Calculated properties

[HSE06] Ag3 Ra2 Sb3 Sr1 (space group P6₃22): calculated least direct gap = 0.83 eV
[r2SCAN+U+rVV10] KFeCl3 (space group Pnma): calculated least direct gap = 3.39 eV
[r2SCAN] P1 Ru1 V1 (space group F4̄3m): calculated least direct gap = 1.42 eV
[r2SCAN] Ba2 H5 Ni1 (space group Pmn2₁): calculated least direct gap = 0.81 eV